DFT results

Calculations on cleavage along a (100) plane doped with Be at Mo sites in cubic Mo (Im-3m, #229) (2.52 Be per nm² or 1 per 4 primitive cells of the plane, neutral cell, cut between atomic planes 1.58 Å apart) with RPBE on rescaled r2SCAN geometries (remark: not checked against measurements; may be of another magnetic state) yield a relaxed work of separation (both faces together) of 5.42 J/m².
Calculations on (100) cleavage of tetragonal TiAl (P4/mmm, #123) (L10 structure, cut between atomic planes 1.99 Å apart, with Ti and Al outermost on both sides) with PBEsol on rescaled r2SCAN geometries (remark: not checked against measurements; may be of another magnetic state) yield a relaxed work of separation (both faces together, in the 1×1 cell) of 3.68 J/m², a rigid work of separation (both faces together, unrelaxed) of 3.70 J/m² and a peak traction (in rigid separation, estimated at r2SCAN's peak opening) of 22.3 GPa.
With PBEsol on rescaled r2SCAN geometries, we obtain for cleavage on the (110) plane of BeTe (F-43m) (cut between atomic planes 2.00 Å apart, with Be and Te outermost on both sides) (remark: not checked against measurements) a relaxed work of separation (both faces together, in the 1×1 cell) of 1.055 J/m², a rigid work of separation (both faces together, unrelaxed) of 1.779 J/m² and a peak traction (in rigid separation, estimated at r2SCAN's peak opening) of 12.5 GPa.
With RPBE on rescaled r2SCAN geometries, we obtain for cleavage on the (0001) plane of IrAl3 (P63/mmc) (Na3As-type structure, with a stepped cut in a cell of 8.53 × 8.53 Å at 60°) (remark: not checked against measurements; may depend on the slab's thickness) a relaxed work of separation (both faces together, for the lowest structure found in r2SCAN) of 2.24 J/m².
With PBEsol on rescaled r2SCAN geometries, we obtain for (010) cleavage of orthorhombic Si2N2O (Cmc21, #36) (sinoite structure, axes c < b < a, cut between atomic planes 1.37 Å apart, with N outermost on both sides) (remark: not checked against measurements) a relaxed work of separation (both faces together, in the 1×1 cell) of 4.35 J/m², a rigid work of separation (both faces together, unrelaxed) of 5.89 J/m² and a peak traction (in rigid separation, estimated at r2SCAN's peak opening) of 47.9 GPa.
Calculations on cleavage along a (0001) plane doped with Ge at Ru sites in hexagonal Ru (P63/mmc, #194) (3.95 Ge per nm² or 1 per 4 primitive cells of the plane, neutral cell, cut between atomic planes 2.13 Å apart) with RPBE on rescaled r2SCAN geometries (remark: not checked against measurements; may be of another magnetic state) yield a relaxed work of separation (both faces together) of 3.96 J/m².
With RPBE on rescaled r2SCAN geometries, we obtain for (110) cleavage of tetragonal ZrAl3 (I4/mmm, #139) (D023 structure, a cut that shares one atomic plane's atoms between the two sides, with Al outermost on both sides) (remark: not checked against measurements) a relaxed work of separation (both faces together, in the 1×1 cell) of 2.80 J/m².
With HSE06 on r2SCAN geometries, we obtain for cleavage on the (111) plane of PbS (Fm-3m) (with a stepped cut in a cell of 8.45 × 8.45 Å at 60°) (remark: not checked against measurements; may depend on the slab's thickness; may be of another magnetic state) a relaxed work of separation (both faces together, for the lowest structure found in r2SCAN) of 0.608 J/m².
With r2SCAN, we obtain for cleavage on the (100) plane of TiAl3 (I4/mmm) (D022 structure, cut between atomic planes 1.91 Å apart, with Ti and Al outermost on both sides) (remark: not checked against measurements; r2SCAN probably overstates the clean faces' magnetism) a relaxed work of separation (both faces together, in the 1×1 cell) of 3.95 J/m², a rigid work of separation (both faces together, unrelaxed) of 3.97 J/m², a peak traction (in rigid separation) of 25.7 GPa, an opening at the peak traction of 0.67 Å and a rigid work of separation per broken bond of 0.51 eV.
With r2SCAN+rVV10 on r2SCAN geometries, we obtain for cleavage along a (100) plane doped with Mo at Cu sites in cubic Cu (Fm-3m, #225) (3.92 Mo per nm² or 1 per 4 primitive cells of the plane, neutral cell, cut between atomic planes 1.79 Å apart) (remark: not checked against measurements) a relaxed work of separation (both faces together) of 4.26 J/m².
Calculations on (111) cleavage of cubic AlSb (F-43m, #216) (cut between atomic planes 2.67 Å apart, with Al outermost on one side and Sb on the other) with r2SCAN+rVV10 on r2SCAN geometries (remark: not checked against measurements; the clean faces are a reconstruction, which may need heat to form; may depend on the slab's thickness) yield a relaxed work of separation (both faces together, in the 1×1 cell) of 2.24 J/m².
With r2SCAN+rVV10 on r2SCAN geometries, we obtain for (0001) cleavage of hexagonal MoSi2 (P6222, #180) (C40 structure, cut between atomic planes 2.19 Å apart, with Mo and Si outermost on both sides) (remark: not checked against measurements; treated as a metal, though r2SCAN gives it a small gap) a relaxed work of separation (both faces together, in the 1×1 cell) of 4.80 J/m², a rigid work of separation (both faces together, unrelaxed) of 5.19 J/m² and a peak traction (in rigid separation, estimated at r2SCAN's peak opening) of 36.7 GPa.
Calculations on (100) cleavage of cubic NiSi2 (Fm-3m, #225) (fluorite-type structure, cut between atomic planes 1.35 Å apart, with Si outermost on one side and Ni on the other) with RPBE on rescaled r2SCAN geometries (remark: not checked against measurements) yield a relaxed work of separation (both faces together, in the 1×1 cell) of 2.77 J/m², a rigid work of separation (both faces together, unrelaxed) of 3.11 J/m² and a peak traction (in rigid separation, estimated at r2SCAN's peak opening) of 21.6 GPa.
With r2SCAN+rVV10 on rescaled PBEsol geometries, we obtain for cleavage along a (0001) plane doped with Ca at Co sites in hexagonal Co (P63/mmc, #194) (4.78 Ca per nm² or 1 per 4 primitive cells of the plane, neutral cell, cut between atomic planes 1.98 Å apart) (remark: not checked against measurements) a relaxed work of separation (both faces together) of 1.866 J/m².
Calculations on (100) cleavage of tetragonal SnO2 (P42/mnm, #136) (rutile-type structure, cut between atomic planes 0.53 Å apart, with O outermost on both sides) with r2SCAN+rVV10 on r2SCAN geometries (remark: not checked against measurements) yield a relaxed work of separation (both faces together, in the 1×1 cell) of 3.35 J/m², a rigid work of separation (both faces together, unrelaxed) of 3.96 J/m² and a peak traction (in rigid separation, estimated at r2SCAN's peak opening) of 28.9 GPa.
Calculations on (110) cleavage of cubic PbTe (Fm-3m, #225) (cut between atomic planes 2.31 Å apart, with Pb and Te outermost on both sides) with r2SCAN (remark: not checked against measurements; may depend on the slab's thickness) yield a relaxed work of separation (both faces together, in the 1×1 cell) of 0.727 J/m².
With PBEsol on rescaled r2SCAN geometries, we obtain for (111) cleavage of cubic AlAs (F-43m, #216) (with a stepped cut in a cell of 8.03 × 8.03 Å at 60°) (remark: not checked against measurements; may depend on the slab's thickness) a relaxed work of separation (both faces together, for the lowest structure found in r2SCAN) of 1.839 J/m².
With PBEsol on rescaled r2SCAN geometries, we obtain for (111) cleavage of cubic Cu3Pd (Pm-3m, #221) (L12 structure, cut between atomic planes 2.12 Å apart, with Cu and Pd outermost on both sides) (remark: not checked against measurements) a relaxed work of separation (both faces together, in the 1×1 cell) of 3.23 J/m², a rigid work of separation (both faces together, unrelaxed) of 3.26 J/m² and a peak traction (in rigid separation, estimated at r2SCAN's peak opening) of 24.0 GPa.
With RPBE on rescaled r2SCAN geometries, we obtain for cleavage along a (111) plane doped with Te at Ir sites in cubic Ir (Fm-3m, #225) (3.91 Te per nm² or 1 per 4 primitive cells of the plane, neutral cell, cut between atomic planes 2.22 Å apart) (remark: not checked against measurements) a relaxed work of separation (both faces together) of 2.32 J/m².
Calculations on (10-11) cleavage of hexagonal AlN (P63mc, #186) (wurtzite structure, cut between atomic planes 0.39 Å apart, with Al outermost on both sides) with r2SCAN (remark: not checked against measurements; may depend on the slab's thickness) yield a relaxed work of separation (both faces together, in the 1×1 cell) of 6.90 J/m², a rigid work of separation (both faces together, unrelaxed) of 8.69 J/m² and a rigid work of separation per broken bond of 3.17 eV.
Calculations on (111) cleavage of cubic HfN (Fm-3m, #225) (with a stepped cut in a cell of 3.20 × 5.54 Å) with r2SCAN (remark: not checked against measurements; r2SCAN probably overstates the clean faces' magnetism) yield a relaxed work of separation (both faces together, for the lowest structure found in r2SCAN) of 5.06 J/m².
With r2SCAN+rVV10 on r2SCAN geometries, we obtain for (0001) cleavage of hexagonal MoC (P-6m2, #187) (WC-type structure, cut between atomic planes 1.41 Å apart, with Mo outermost on one side and C on the other) (remark: not checked against measurements) a relaxed work of separation (both faces together, in the 1×1 cell) of 10.12 J/m², a rigid work of separation (both faces together, unrelaxed) of 12.35 J/m² and a peak traction (in rigid separation, estimated at r2SCAN's peak opening) of 89.9 GPa.
Calculations on (211) cleavage of cubic Rh (Fm-3m, #225) (cut between atomic planes 0.78 Å apart) with r2SCAN+rVV10 on r2SCAN geometries (remark: not checked against measurements; r2SCAN probably overstates the clean faces' magnetism) yield a relaxed work of separation (both faces together, in the 1×1 cell) of 6.03 J/m², a rigid work of separation (both faces together, unrelaxed) of 6.19 J/m² and a peak traction (in rigid separation, estimated at r2SCAN's peak opening) of 35.8 GPa.
With PBEsol on rescaled r2SCAN geometries, we obtain for (111) cleavage of cubic CuPd (Pm-3m, #221) (cut between atomic planes 0.86 Å apart, with Cu outermost on one side and Pd on the other) (remark: not checked against measurements) a relaxed work of separation (both faces together, in the 1×1 cell) of 4.11 J/m², a rigid work of separation (both faces together, unrelaxed) of 4.29 J/m² and a peak traction (in rigid separation, estimated at r2SCAN's peak opening) of 25.5 GPa.